Computed values

formula	space group	case	theory	remark	result
alpha-V2Cu2O7	-	(010)-oriented surface, film thickness 5.1 Å	r²SCAN+D3(BJ)	not the ground state	electron affinity 6.60 eV
CoSn2	I4/mcm	(100) surface, 6.3 Å film	LDA	-	computed band gap 0.00 eV